First-principles data

According to GGA-PBEsol, Cs3KTe2Cl8I4 (P-4m2, tetragonal) (remark: doubtful: the cell and its end members may not have kept one structure) has an energy of mixing from Cs2TeCl4I2 and K2TeCl4I2 in the I4/mmm structure of 1.970 meV/atom.